Calculated properties

A15 Ta₃Au, +1.5% biaxial strain in the (001) plane by rSCAN → N(E) within ~0.2 eV of EF 1.352 states/eV per atom
B2 PdTi (No. 221) by PBE → N(E) within ~0.2 eV of EF 1.583 states/eV per atom, average Fermi velocity 3.509 10⁵ m/s
trigonal CoAl (No. 156) by PBEsol → N(E) within ~0.2 eV of EF 0.897 states/eV per atom, average Fermi velocity 2.430 10⁵ m/s, spin polarization near EF -42.53 %, largest atomic spin magnetic moment 1.215 μ_B, intraband plasma frequency ωp (isotropic average) 4.678 eV, intraband plasma frequency ωp (E ∥ ab) 4.534 eV
trigonal HfMoN₂ (No. 164), +1.6% biaxial strain in the (11-20) plane, other dimensions held by r2SCAN → N(E) within ~0.2 eV of EF 0.287 states/eV per atom, average Fermi velocity 3.789 10⁵ m/s, E_strain 12.99 meV per atom, average in-plane stress (σxx + σyy)/2 (tensile > 0) 11.83 GPa
In2Ga3Sb5 (R3m) by PBE+D3(BJ) (remark: doubtful) → N(E) within ~0.2 eV of EF 0.026 states/eV per atom
rhombohedral Ta₃Al₂C₃Si₂ (No. 160), +0.75% biaxial strain in the (10-10) plane by PBEsol → N(E) within ~0.2 eV of EF 0.234 states/eV per atom, E_strain 1.757 meV per atom, average in-plane stress (σxx + σyy)/2 (tensile > 0) 3.094 GPa
hexagonal HS (No. 186) by r2SCAN → N(E) within ~0.2 eV of EF 0.452 states/eV per atom, average Fermi velocity 6.419 10⁵ m/s
monoclinic Co₆PdNi (No. 6), -4.5% biaxial strain in the (001) plane by PBE → N(E) within ~0.2 eV of EF 1.041 states/eV per atom, spin polarization near EF -69.42 %, largest atomic spin magnetic moment 1.673 μ_B
orthorhombic Zr₂GaBi (No. 38), +4.5% shear strain between [001] and [010] by PBEsol → N(E) within ~0.2 eV of EF 0.365 states/eV per atom, average Fermi velocity 3.587 10⁵ m/s, E_strain 4.120 meV per atom, shear stress 1.386 GPa
rhombohedral RuCo₃ (No. 166), -2% biaxial strain in the (0001) plane by optB88-vdW → N(E) within ~0.2 eV of EF 1.352 states/eV per atom, average Fermi velocity 3.143 10⁵ m/s, spin polarization near EF -28.60 %, largest atomic spin magnetic moment 1.525 μ_B
orthorhombic CoRu₂Si₆ (No. 71), on the lattice of CoNi2Si6 by LDA → N(E) within ~0.2 eV of EF 0.315 states/eV per atom
trigonal WMo₂ (No. 164) by LDA → N(E) within ~0.2 eV of EF 0.578 states/eV per atom, average Fermi velocity 7.413 10⁵ m/s
cubic SnBi (No. 225) by SCAN → N(E) within ~0.2 eV of EF 0.525 states/eV per atom
trigonal B₂NAs (No. 156), on the lattice of B2NP by LDA → N(E) within ~0.2 eV of EF 0.073 states/eV per atom
hexagonal MnTe (No. 194) by PBEsol (remark: doubtful) → N(E) within ~0.2 eV of EF 0.346 states/eV per atom
cubic SrPb₃ (No. 221) by LDA (remark: doubtful) → N(E) within ~0.2 eV of EF 0.490 states/eV per atom, average Fermi velocity 4.705 10⁵ m/s
eta-Hf₃N₂, +2% biaxial strain in the (0001) plane by LDA → N(E) within ~0.2 eV of EF 0.377 states/eV per atom, E_strain 14.12 meV per atom, average in-plane stress (σxx + σyy)/2 (tensile > 0) 8.286 GPa
orthorhombic Mg₃Sc₃Tl₂ (No. 38) by PBE → N(E) within ~0.2 eV of EF 0.750 states/eV per atom
tetragonal Sr₂TiMnO₆ (No. 123), +2% uniaxial strain along [100], other dimensions held by PBEsol (remark: not the ground state; doubtful) → N(E) within ~0.2 eV of EF 0.123 states/eV per atom, spin polarization near EF 61.70 %
orthorhombic Ca₂PtZn (No. 38), +1.6% uniaxial strain along [010], other dimensions held by PBE → N(E) within ~0.2 eV of EF 0.565 states/eV per atom, average Fermi velocity 4.896 10⁵ m/s, E_strain 0.795 meV per atom, σ (uniaxial, tension positive) 0.871 GPa
tetragonal AgAl (No. 123), on the lattice of AgIn by PBEsol → N(E) within ~0.2 eV of EF 0.397 states/eV per atom, average Fermi velocity 10.29 10⁵ m/s
orthorhombic Pt₃Ge₂ (No. 63), +2.4% uniaxial strain along [010] by PBE → N(E) within ~0.2 eV of EF 0.394 states/eV per atom
BaCuAs (P63/mmc), at 1 GPa by BLYP → N(E) within ~0.2 eV of EF 0.101 states/eV per atom
tetragonal La₂NiSiO₆ (No. 123) by WC (remark: not the ground state) → N(E) within ~0.2 eV of EF 0.162 states/eV per atom, spin polarization near EF -49.83 %, largest atomic spin magnetic moment 0.511 μ_B